Simulation summary

Task: estimate the HSE06 hybrid DFT result for Cr in an interstitial position in Si2CN4 (Aea2, no. 41).
Answer: distance from the Cr atom to its nearest neighbour, N (charge +2) 2.10 Å, distance from the Cr atom to its nearest neighbour, N (charge +1) 2.22 Å, distance from the Cr atom to its nearest neighbour, C (charge 0) 1.99 Å, distance from the Cr atom to its nearest neighbour, C (charge -1) 2.02 Å, distance from the Cr atom to its nearest neighbour, C (charge -2) 1.94 Å and distance from the Cr atom to its nearest neighbour, C (charge -4) 1.95 Å